DFT results

formula; symmetry; system; theory; result
CaAl2; Fd-3m, no. 227; on the lattice of BaAl2; PET-OMat-S (machine-learned potential); minimum optical phonon frequency ω_min at the Γ point (imaginary modes negative) 116.6 cm⁻¹
Al3P2As; Imm2, no. 44; on the lattice of Ga3P2As; r2SCAN+D3(BJ)-ATM; "minimum optical phonon frequency ω_min at the Γ point (imaginary modes negative) 116.9 cm⁻¹; ε_∞ (isotropic average) 7.583; static refractive index n(0) averaged over directions 2.754"